Computed values

Formula  Space group  System  Theory  Remark  Highest zone-center phonon [cm-1]
BaSrHf2O6  R3m  -  MACE-MPA-0 (machine-learned potential)  doubtful; without LO-TO splitting  794
LiPdGa2  Fm-3m  -  MACE-MPA-0 (machine-learned potential)  without LO-TO splitting  323
Tl2BrI  P4/mmm  -  PET-MAD-S 1.6 (machine-learned potential)  without LO-TO splitting  90
TaW  Cmmm  under biaxial strain of +1.2% in the (001) plane  EAM (force field)  without LO-TO splitting  199